Calculated properties

[RPBE on rescaled PBEsol geometries] W (Im-3m), step along [1-11] on the (110) surface, unreconstructed, one layer high (remark: the same calculation in r2SCAN+rVV10 missed its lab check): formation energy per unit step length extrapolated to the non-interacting step limit from terrace widths between 6.4 and 14.2 Å = 174.8 meV/Å
[r²SCAN+rVV10 on rescaled PBEsol geometries] cubic NiAl (nickel monoaluminide) (No. 221), step (edge ∥ [011]) on the (100) surface (Al termination), not reconstructed, height of one monolayer (remark: this method missed its lab check): formation energy per unit step length extrapolated to the non-interacting step limit from terrace widths between 4.0 and 12.1 Å = 107.8 meV/Å
[GGA-PBEsol] cubic Mo (molybdenum) (No. 229), [1-11] step on the (110) surface, not reconstructed, height of one monolayer (remark: the same calculation in r2SCAN+rVV10 missed its lab check): formation energy per unit step length extrapolated to the non-interacting step limit from terrace widths between 6.4 and 14.0 Å = 167.4 meV/Å
[RPBE on rescaled PBEsol geometries] cubic Ir (iridium) (No. 225), [010] step on the (100) surface, not reconstructed, height of one monolayer (remark: the same calculation in r2SCAN+rVV10 missed its lab check): formation energy per unit step length extrapolated to the non-interacting step limit from terrace widths between 5.8 and 13.4 Å = 100.6 meV/Å